Simulation summary

formula  symmetry  system  functional  remark  result
trigonal Al2NP  P3m1, trigonal  pressurized to 4.5 GPa  DFT (LDA)  -  ΔV/V -3.429 %
InS  -  2D sheet, lattice fixed to that of InSe  DFT (LDA)  without LO-TO splitting  maximum zone-center phonon frequency (no LO-TO splitting) 270 cm⁻¹